{"compound": "HfO2", "space_group": "Pca21", "system": "In on Hf's site, charge +1, spin 1, about C1 symmetry, nucleus: Hf with 7 O at 2.03 to 2.18 Å, 3.16 Å from the atom with the most spin", "method": "PBEsol on HSE06 geometries", "remark": "a lower, rearranged state exists; the electron may be partly the host's own; the isotropic part lacks core polarization", "isotropic hyperfine coupling constant of ¹⁷⁷Hf [MHz]": -10.6, "¹⁷⁷Hf dipolar HFC A_dip (A∥ = A_iso + 2A_dip) [MHz]": 0.29}